Calculated properties

crystal; system; theory; remark; result
BaTiO3–BaZrO3 perovskite superlattice with (110) orientation; 1 and 1 cation planes in turn, stress-free, space group P4mm; HSE06 on r2SCAN+rVV10 geometries; not checked against measurements; calculated electronic band gap 3.97 eV
polar o-ZrO2 co-doped on the cation sublattice with Ca (3.12%) and W (3.12%); stress-free, one quasi-random Zr30CaWO64 cell; HSE06 on r2SCAN+rVV10 geometries; not checked against measurements; calculated electronic band gap (counting any defect levels) 3.93 eV
aluminum-doped Hf0.75Zr0.25O2 in the polar Pca2_1 phase, Al on 6.25% of cation sites with compensating V_O on 1.56% of O sites; stress-free, one quasi-random Hf23Zr7Al2O63 cell; HSE06 on r2SCAN+rVV10 geometries; not checked against measurements; calculated electronic band gap (counting any defect levels) 5.25 eV
(Zn, W) co-doped anatase TiO2 (1 Zn_Ti + 1 W_Ti in 16 f.u.); lowest arrangement found, stress-free, space group Pmm2; DD-PBE0 on r2SCAN+rVV10 geometries; not checked against measurements; calculated electronic band gap 3.41 eV
rock salt AlN with Ca on 4.17% of the cation sites and Ge on 4.17% of the cation sites; stress-free, one quasi-random Al44Ca2Ge2N48 cell; HSE06 on r2SCAN+rVV10 geometries; this method missed its lab check; calculated electronic band gap (counting any defect levels) 4.27 eV
tetragonal (P42/nmc) Hf0.75Zr0.25O2 with Si on 6.25% of the cation sites; stress-free, one quasi-random Hf23Zr7Si2O64 cell; HSE; "not checked against measurements; the tetragonal cell is distorted, and is tetragonal only on average"; calculated electronic band gap (counting any defect levels) 6.02 eV
a parallel bilayer of CdI2 in AbC AbC stacking; sites lettered from the bottom, anions in capitals; rev-vdW-DF2; not checked against measurements; calculated electronic band gap 2.25 eV
(La, Li) co-doped SrZrO3 perovskite (1 La and 1 Li on Sr sites per 8 f.u.); lowest arrangement found, stress-free, space group Pm; HSE06 on r2SCAN+rVV10 geometries; not checked against measurements; calculated electronic band gap 5.46 eV